crystal & system & method & remark & highest occupied electronic level measured from that of the polar Pca2_1 film, with energies lined up at the anions [eV] & lowest unoccupied level relative to that of the polar Pca21 film, aligned at the anions [eV] \\
\hline
tetragonal P42/nmc ZrO$_2$ with Nd substituting 6.25% of the cation sites and charge-compensating vacancies on 1.56% of the O sites & film constrained in plane to the (111) net of the polar phase, biaxially strained by +2%, own lowest-energy orientation, alloy modeled by one Zr$_{30}$Nd$_2$O$_{63}$ SQS & HSE06 on r2SCAN+rVV10 geometries & not checked against measurements; the tetragonal cell is distorted, and is tetragonal only on average; 4f levels left out & -0.07 & 0.51 \\
monoclinic (P21/c) ZrO2 with uncompensated vacancies on 3.12% of the O sites & clamped to the polar phase's (111) plane at +2% biaxial strain, in its own lowest orientation, Zr32O62 cell & HSE06 on r2SCAN+rVV10 geometries & not checked against measurements & 0.48 & 0.00 \\
polar o-HfO$_2$ with 6.25% of the cations replaced by Sc and 1.56% of the O sites left vacant as compensation & film constrained in plane to the (001) net of the polar phase, biaxially strained by -1%, own lowest-energy orientation, alloy modeled by one Hf$_{30}$Sc$_2$O$_{63}$ SQS & HSE06 on r2SCAN+rVV10 geometries & not checked against measurements & 0.00 & 0.00 \\
antipolar orthorhombic Pbca ZrO$_2$ & coherent with the (101) plane of the polar phase at 0% biaxial strain, in its own most stable orientation & HSE06 on r2SCAN+rVV10 geometries & not checked against measurements & -0.11 & -0.18 \\
tetragonal P42/nmc Hf$_{0.5}$Zr$_{0.5}$O$_2$ with Mg substituting 6.25% of the cation sites and charge-compensating vacancies on 3.12% of the O sites & film constrained in plane to the (001) net of the polar phase, biaxially strained by 0%, own lowest-energy orientation, alloy modeled by one Hf$_{15}$Zr$_{15}$Mg$_2$O$_{62}$ SQS & HSE06 on r2SCAN+rVV10 geometries & not checked against measurements & -0.11 & 0.28 \\
polar o-ZrO$_2$ with 6.25% of the cations replaced by Ca and 3.12% of the O sites left vacant as compensation & film constrained in plane to the (001) net of the polar phase, biaxially strained by +2%, own lowest-energy orientation, alloy modeled by one Zr$_{30}$Ca$_2$O$_{62}$ SQS & HSE06 on r2SCAN+rVV10 geometries & not checked against measurements; the polar phase is strongly distorted & -0.02 & -0.06 \\
Gd-doped monoclinic Hf$_{0.5}$Zr$_{0.5}$O$_2$ (P21/c) with Gd on 6.25% of cation sites and charge-compensating vacancies on 1.56% of O sites & film constrained in plane to the (001) net of the polar phase, biaxially strained by +2%, own lowest-energy orientation, alloy modeled by one Hf$_{15}$Zr$_{15}$Gd$_2$O$_{63}$ SQS & HSE06 on r2SCAN+rVV10 geometries & not checked against measurements; 4f levels left out & 0.10 & 0.53 \\
tetragonal P42/nmc ZrO$_2$ with Mg substituting 6.25% of the cation sites and charge-compensating vacancies on 3.12% of the O sites & film constrained in plane to the (001) net of the polar phase, biaxially strained by +2%, own lowest-energy orientation, alloy modeled by one Zr$_{30}$Mg$_2$O$_{62}$ SQS & HSE06 on r2SCAN+rVV10 geometries & not checked against measurements; the tetragonal cell is distorted, and is tetragonal only on average & -0.11 & 0.12 \\
antipolar orthorhombic (Pbca) ZrO2 with In on 6.25% of the cation sites and compensating vacancies on 1.56% of the O sites & clamped to the polar phase's (111) plane at +2% biaxial strain, in its own lowest orientation, one quasi-random Zr30In2O63 cell & HSE06 on r2SCAN+rVV10 geometries & not checked against measurements & -0.05 & -0.05 \\
antipolar orthorhombic (Pbca) HfO2 with Be on 3.12% of the cation sites and compensating vacancies on 1.56% of the O sites & clamped to the polar phase's (001) plane at 0% biaxial strain, in its own lowest orientation, one quasi-random Hf31BeO63 cell & HSE06 on r2SCAN+rVV10 geometries & not checked against measurements & -0.03 & -0.16 \\